Calculated properties

K<sub>2</sub>PbO<sub>3</sub> (space group Cmc2<sub>1</sub>, orthorhombic), N substituting for O (NO) (next to 2 Pb), site fraction 1/18 by HSE06 hybrid DFT => substitutional energy 4.69 eV
Sc<sub>4</sub>BiAsSe<sub>2</sub> (space group P2/m, monoclinic), P substituting for Se (PSe) (site 2 of 2), site fraction 1/8 by vdW-DF-cx (remark: doubtful: it includes the strain energy of another functional's geometry) => substitutional energy -0.13 eV
MgP2H10O10 (space group P-1), Ge substituting for P, 1 in 4 by PET-OMat-S+D3(BJ) (machine-learned potential) => substitutional energy 2.92 eV
LaCu4Ga6 (space group P-6m2), Cd substituting for Ga (12-fold site), 1 in 18 by r2SCAN+SOC (remark: doubtful: it includes the strain energy of another functional's geometry) => substitutional energy 0.33 eV
enargite (Cu<sub>3</sub>AsS<sub>4</sub>), Sn substituting for Cu (SnCu) (site 2 of 2), site fraction 1/12 by rev-vdW-DF2 (remark: doubtful: it includes the strain energy of another functional's geometry) => substitutional energy 0.48 eV
Sb<sub>4</sub>Te<sub>3</sub> (space group R-3m, rhombohedral), Hf substituting for Sb (HfSb) (6-fold site), site fraction 1/16 by mBEEF (remark: doubtful: it includes the strain energy of another functional's geometry) => substitutional energy -1.37 eV
PtSi4P4 (space group P1), B substituting for Si (site 4 of 4), 1 in 16 by PET-MAD-S 1.6 (machine-learned potential) => substitutional energy 0.15 eV
RbSO2H (space group C2/m), F substituting for O (site 2 of 3), 1 in 16 by mBEEF (remark: doubtful: it includes the strain energy of another functional's geometry) => substitutional energy 0.88 eV